Calculated properties

With r2SCAN meta-GGA, we obtain for Sr3MoO6 (space group #148) a crystallographic density D_x of 4.74 g/cm^3, a ΔE vs. competing phases of 27 meV per atom and a cohesive energy of the solid of 5.64 eV/atom. With r2SCAN meta-GGA, we obtain for the (010) surface of Pt31HfS32 (space group #44) a surface energy γ of 1.0 J m-2. Calculations on Hf2TcPt (space group #225) with r2SCAN meta-GGA yield a heat of formation of -0.8 eV/atom. With HSE06 hybrid DFT, we obtain for Ag3NSeO3 (space group R3c) a calculated bandgap of 1.8 eV.